Q: What does GFN1-xTB (tight binding) give for Ga5In3P8 [P3m1]?
A: The volume is 23.6 Å^3/atom.

Q: What does PET-MAD-S 1.6+D3(BJ) (machine-learned potential) give for magnesium niobium nitride (Mg₂NbN₃) [C2/c]?
A: The volume is 12.1 Å^3/atom.

Task: estimate the DFT (PBEsol) result for PtNi2Ga3 [P4/mmm].
Answer: volume 12.8 Å^3/atom

Task: estimate the DFT (PBEsol) result for Cu3SnTe4 [I-42m].
Answer: volume 26.9 Å^3/atom